Simulation summary

Task: estimate the DFT (r2SCAN) result for a neutral missing O atom (4-fold site) in barium lutetium bismuth oxide (Ba2LuBiO6) (C2/m, no. 12) (30-atom cell, chemical potentials of the pure elements).
Answer: formation energy 2.83 eV

Q: What does hybrid DFT (HSE06) give for a (11-20) slab of intermetallic La6Co2Pd (P-31m, no. 162) (3.5 Å thick film)?
A: The calculated bandgap is 0.00 eV.

Q: What does HSE03 give for the (001) surface of Ca2MgO3 (Immm) (9.8 Å film)?
A: The calculated Eg (direct) is 2.899 eV.

Q: What does DFT (PBEsol) give for ordered AgInTe1.5S0.5 (C2, no. 5)?
A: The enthalpy of formation is -0.26 eV atom⁻¹.

Q: What does DFT (PBEsol) give for a (100) slab of intermetallic FeIrPt6 (I4/mmm, no. 139) (7.7 Å thick film)?
A: The E_vac − EF is 5.51 eV.

Q: What does r2SCAN+SOC give for B substituting for C (next to 4 Si) in Ta2TiSi2C5 (P3m1, no. 156) (1 out of 15)?
A: The density of electronic states g(E) within roughly 0.4 eV on either side of the Fermi level is 0.247 states/eV per atom.

Q: What does r2SCAN+SOC give for a (100) slab of intermetallic TiPt5 (Cmmm, no. 65) (5.8 Å thick film)?
A: The E_vac − EF is 5.13 eV.

Task: estimate the vdW-DF-cx result for a (001) slab of strontium gallium germanide (Sr2Ga2Ge) (C2/m, no. 12) (10.5 Å thick film) (remark: doubtful: it includes the strain energy of another functional's geometry).
Answer: γ_surf 0.84 J m⁻²